[r2SCAN] CoInNbS3 (P21/m): bulk modulus = 36 GPa
[r2SCAN] Y4AgZn (P4/mmm): bulk modulus = 54 GPa
[r2SCAN+rVV10] Ba4InTe5 (I4): bulk modulus = 31 GPa
[r2SCAN] YCo2B2 (I4/mmm): bulk modulus = 155 GPa